DFT results

Crystal; Method; Valence offset (film less substrate) [eV]; Conduction offset (film less substrate) [eV]; expt.
Nowotny–Juza LiZnP(110) on top of orthorhombic SiSe2(100), coincidence cell 2; r2SCAN+rVV10 with HSE06 band edges; 1.88; 1.07; -
I4/mmm Th2N2Te(101) on P-1 In4Sn3O12(001); r2SCAN+rVV10 with HSE06 band edges; 2.88; 2.15; -
P63/mmc MgMoN2(10-12) on Fm-3m PbS(100); r2SCAN+rVV10 with HSE06 band edges; 0.717; 1.55; -
Amm2 BaTiO3(010) on Pm-3m SrTiO3(100), fit 3; r2SCAN+rVV10 with HSE06 band edges; -0.381; -0.201; the interface of SrTiO3 with BaTiO3: valence band offset 0 eV (in size)
orthorhombic SrBi2Ta2O9(100) on top of cubic SrTiO3(100); r2SCAN+rVV10 with HSE06 band edges; -0.124; 0.276; -
P21/c Sr2B2O5(001) on Pca21 Bi2MoO6(100); r2SCAN+rVV10 with HSE06 band edges; -0.347; 2.78; -
tetragonal SnO2(100) on top of hexagonal BeO(11-20); r2SCAN+rVV10 with HSE06 band edges; -0.214; -6.96; -
tetragonal BaTiO3(100) on top of L-Mg2NF(001); r2SCAN+rVV10 with HSE06 band edges; -0.684; -1.07; -